orthorhombic GaAlCuLiSe4 in Ama2 | r2SCAN | harmonic average of the effective mass of holes over crystal directions: 0.420 m₀